{"compound": "(111)-oriented CaTiO3/CaHfO3 perovskite superlattice", "system": "3 and 1 cation planes in turn, stress-free, space group P21/c", "method": "r2SCAN+rVV10", "remark": "not checked against measurements", "mean bond distance around Ca [angstrom]": 2.454, "shortest Ca–ligand distance [angstrom]": 2.312, "effective coordination number (ECN) of calcium": 7.3, "maximum displacement d_max of Ca from its ideal site [angstrom]": 0.28, "mean bond distance around Ti [angstrom]": 1.961, "shortest Ti–ligand distance [angstrom]": 1.935}
{"compound": "Nd/Al co-doped CaTiO3 perovskite (3 Nd replacing Ca and 3 Al replacing Ti per 8 f.u.)", "system": "one quasi-random cell, stress-free, space group P1", "method": "r2SCAN+rVV10", "remark": "not checked against measurements", "mean bond distance around Ca [angstrom]": 2.511, "shortest Ca–ligand distance [angstrom]": 2.345, "effective coordination number (ECN) of calcium": 8.4, "maximum displacement d_max of Ca from its ideal site [angstrom]": 0.28, "mean bond distance around Nd [angstrom]": 2.524, "shortest Nd–ligand distance [angstrom]": 2.370}